DFT results

zinc-blende AlP in F-43m, (110) surface, 9.7 Å film
functional: GGA-PBE
ionization potential: 5.7 eV

tetragonal W2Pt3Au3 in P4mm, no. 99
functional: MACE-MPA-0 (machine-learned potential)
volume: 17 Å³ per atom

trigonal In2GaP3 in P3m1, no. 156
functional: MACE-MPA-0 (machine-learned potential)
volume: 25 Å³ per atom

orthorhombic PbSnNF in Pmm2, no. 25, free-standing 2D crystal, 3 layers
functional: rev-vdW-DF2
calculated band gap: 0.0 eV

BN in P-6m2, sheet, 1 layer
functional: r2SCAN meta-GGA
electron affinity: 0.8 eV
experimental value: BN (cubic, F-43m): electron affinity -0.3 eV

niningerite (MgS), (001) slab, 10.4 Å film
functional: HSE06@PBE
calculated band gap: 4.0 eV

cubic BSb
functional: GGA-PBEsol
volume: 18 Å³ per atom

t-ZrO2(100) surface, 10.8 Å film
functional: GGA-PBEsol
ionization potential: 5.8 eV